When Sn₄CuPdNi₂ [P3̄m1, trigonal] is calculated with DFT-r2SCAN, the volume is 18 Å³/atom.

When Ca3SeTe2 [P-3m1] (on the lattice of Ca3STe2) is calculated with DFT-PBEsol, the CBM effective mass is 0.33 m_0.

We ran rev-vdW-DF2 on H₄PbNCl₃ [R3, rhombohedral] and found that its elastic tensor component C33 is 37.60 GPa, its elastic tensor component C44 is 9.20 GPa, its Poisson's ratio from the Hill-averaged bulk and shear moduli is 0.401, its polycrystalline P-wave velocity is 3.323 km s⁻¹, its S-wave velocity of the polycrystalline material is 1.354 km s⁻¹ and its θD^el is 169.9 K.

We ran WC on AlCu₃CdMg [P6₃mc, hexagonal] and found that its theoretical bandgap energy is 0.0 eV.